DFT results

Compound  Case  Method  Remark  Result
a-SiO2 slab with 4.1 surface OH per nm²  MoO2Br2 adsorbed on a full inhibitor layer of acetic acid (bound by AcOH + OH* → C2H3O2* + H2O; 3.4 per nm²), 1.45 nm² of surface per supercell  rev-vdW-DF2//r2SCAN+rVV10  not checked against measurements; one patch of a glass that a learned potential made; the slab has a lower form  adsorption energy of the intact molecule, negative when bound -0.66 eV
amorphous In2O3  O atom (bonded to 4 In at 2.11 to 2.23 Å), defect-free, quenched sample 4  r2SCAN  such values missed their lab check; a learned potential made the glass  ¹⁷O C_Q 1.88 MHz; η (EFG) 0.17
amorphous In-Ga-Zn oxide (In:Ga:Zn = 3:2:1)  Ga atom (bonded to 4 O; 3.20 Å from the defect) at interstitial H (charge -1; as H on metal; nearest metals In at 1.7 Å, Zn at 2.8 Å, In at 3.1 Å, Ga at 3.2 Å and Ga at 3.2 Å)  LAK on r2SCAN geometries  such values missed their lab check; a learned potential made the glass; usually not the lowest form at this charge  ⁷¹Ga quadrupolar coupling constant C_Q 16.2 MHz
InGaZnO4 (amorphous, quench rate = 3 K/ps)  O atom (of a hydroxyl; neighbours In at 2.19 Å (which has 6 O), In at 2.21 Å (6 O), In at 2.26 Å (6 O); H at 1.021 Å; 1.02 Å from the defect) at interstitial H (charge +1; as a hydroxyl; nearest metals Ga at 2.5 Å, Ga at 2.6 Å, In at 2.6 Å, In at 2.7 Å and In at 2.7 Å)  r2SCAN with half a core hole  such values missed their lab check; a learned potential made the glass  O K-edge NEXAFS onset shift referenced to the same atom without the defect 1.50 eV; O K-edge XAS centroid shift vs. the same atom in the defect-free structure 1.71 eV
a (100) superlattice of rutile TiO2 and GeO2  7 and 1 cation planes in turn, stress-free  HSE06 on r2SCAN+rVV10 geometries  not checked against measurements  reaction energy for formation from 0.875 TiO2 (rutile) + 0.125 GeO2 (rutile) 8.1 meV per formula unit
bare ruthenium(0001)  reaction SiMe2(nBu)(NMe2) → C8H20NSi* + H* (by C-H scission; SiMe2(nBu)(NMe2) = butyl(dimethylamino)dimethylsilane), 1.01 nm² slab cell, gas phase at 10 Pa  transition-state theory on optB88-vdW//r2SCAN+rVV10  r2SCAN+rVV10 missed its lab check on sticking probabilities; crowded by its periodic images  Arrhenius parameter Ea for the rate constant from the adsorbed state at 250 °C 0.33 eV; log10[k(250 °C)/s⁻¹] for the adsorbed precursor state reacting 9.0; common logarithm of the rate coefficient for the reverse process (per second) at 250 °C 3.6; lg of the reactive collision probability at the surface at 250 °C 0.0
a-InGaZnO (In:Ga:Zn = 1:1:2)  In atom (bonded to 5 O; 3.28 Å from the defect) at interstitial H (charge +1; as a hydroxyl; nearest metals Ga at 2.4 Å, Ga at 2.6 Å, In at 2.8 Å, Zn at 3.1 Å and In at 3.3 Å)  r2SCAN  not checked against measurements; a learned potential made the glass; without the cell's charged background, about 0.2 eV higher per unit of positive charge; with the core hole its sign may differ  initial-state In 1s core-level binding energy shift relative to the In average in the defect-free film 0.00 eV; initial-state ΔBE(In 1s) vs. the same atom without the defect 0.11 eV
initially bare Si(100), with buckled dimers (p(2×2)), after adding 13.5 F per nm²  one impact of a neutral 25 eV Ar atom, incident along the normal, on a line that passes 0.72 Å from F 1.0 Å above the top and 1.81 Å from Si 0.2 Å below the top, slab at 0 K, depths below the host's highest atom, negative above it  r2SCAN molecular dynamics  one trajectory, not a mean  shortest projectile–atom distance in the 41 fs snapshot 2.16 angstrom; shortest projectile–atom distance in the 55.1 fs snapshot 2.10 angstrom; shortest projectile–atom distance in the 105 fs snapshot 2.77 angstrom; shortest projectile–atom distance in the 158.2 fs snapshot 2.63 angstrom; shortest projectile–atom distance in the 185.2 fs snapshot 2.78 angstrom; shortest projectile–atom distance in the 238.8 fs snapshot 3.31 angstrom